DFT results

At the transition-state theory on optB88-vdW//r2SCAN+rVV10 (no better than guessing on published processes) level, the initial uptake of tricarbonyl(trimethylenemethane)ruthenium after the inhibitor butanethiol (100 Pa; a layer with a one-molecule gap in each cell wherever it stays) on Cu2O(100) at a bridging OH coverage of 5.6 nm⁻² (a proxy for the native oxide on Cu) versus amorphous SiO2 at a surface OH coverage of 4.1 nm⁻² (P_prec = 10 Pa) (remark: r2SCAN+rVV10 missed its lab check on sticking probabilities; first steps on ideal surfaces, not a film's selectivity; one patch of a glass that a learned potential made; the reference surface relaxed to a lower form; the slab has a lower form; this approach missed its lab check on selectivity; uptake on oxidised Cu may be too low) shows a log₁₀(r(oxidised Cu)/r(SiO2)), T = 150 °C of -41.0.